Simulation summary

monoclinic Y₈CuGa₂ (C2/m) by r2SCAN -> quadrupole coupling size (Ga) 12.4 MHz, highest NQR line (Ga) 6.46 MHz
orthorhombic CoIrPt₁₄ (Amm2) by r2SCAN -> quadrupole coupling size (Ir) 49.8 MHz, highest NQR line (Ir) 27.5 MHz
hexagonal Mg₃IrGa₃Ge₂ (P6̄2m) by r2SCAN -> quadrupole coupling size (Ir) 244 MHz, highest NQR line (Ir) 122 MHz
monoclinic Y₄RuIr (C2/c) by r2SCAN -> quadrupole coupling size (Ir) 327 MHz, highest NQR line (Ir) 175 MHz